compound; system; theory; remark; energy of the transition state relative to the gas-phase reactant [eV]
reaction Ru(CH2CHCHCH2)(PhEt)* → Ru(PhEt)* + CH2CHCHCH2* on Ru(0001) precovered with 7.5 NH per nm²; 1.59 nm² cell, PhEt: ethylbenzene; r2SCAN+rVV10//rev-vdW-DF2; "the same calculation in rev-vdW-DF2 missed its lab check on clean surfaces' barriers; the layer has a lower arrangement that the search missed; the barrier may be far too high, as the path may not begin at the reactant's lowest pose; a lower path may have been missed; only an estimate, as no saddle converged"; -0.04